Computed values

Q: What does r2SCAN give for a V_O-Y_Zr pair in baddeleyite (ZrO2) (in its lowest form at each charge) (remark: not checked against measurements)?
A: The relaxation volume (charge 0) is 4.5 Å³.

Task: estimate the r2SCAN result for interstitial H (charge -1) in amorphous In-Ga-O with In:Ga = 1:5 (remark: not checked against measurements; a learned potential made the glass; with the core hole its sign may differ; some sites include a lasting rearrangement of the glass; most sites probably have a lower form).
Answer: scatter (1σ) of the initial-state O 1s binding-energy shift (among 32 sites, each averaged over the O within 4 Å of the defect, relative to the same atoms without it) 0.09 eV